Computed values

YScTaNbO8 in #3
functional: HSE06
computed band gap: 5.2 eV

Cs2Se5 in C2/m
functional: HSE06
computed band gap: 1.7 eV

Cs2GeCl5Br in I4mm
functional: DSH
computed band gap: 5.2 eV

Rh7Ag in #225, -1.2% equibiaxial strain in (001)
functional: HSE06
computed band gap: 0.0 eV